First-principles data

According to r2SCAN+rVV10, the reaction N-H* + Sn(NMe2)4 → N-Sn(NMe2)3* + HNMe2 (first ligand exchange) on TiN(111), with a full layer of NH in the places of the next N (0.93 nm² cell) (remark: a structure isn't fully relaxed; the saddle covers only part of the step) has a net charge of the reacting H atom from Bader analysis of the transition state of 0.50 e and a net charge of the reacting Sn atom from Bader analysis of the transition state of 1.86 e.
At the PBEsol on HSE06 geometries level, a Hf–O defect pair (Hf(Al)–Oᵢ) in alpha-aluminum(III) oxide (space group R3̄c) (charge 0, spin 1/2, about C1 symmetry, nucleus: O with 2 O at 1.88 to 2.12 Å, 2 Al at 1.89 to 1.91 Å and 1 Hf at 2.08 Å, part of the defect, 1.88 Å from the atom with the most spin) (remark: this charge is never the stable one) shows a ¹⁷O A_iso of -92.1 MHz, a ¹⁷O anisotropic HFCC A_aniso (A∥ = A_iso + 2A_aniso) of -65.8 MHz, a ¹⁷O nuclear quadrupole coupling e²Qq/h of -5.67 MHz and a local spin population from Voronoi analysis of 0.390 electrons.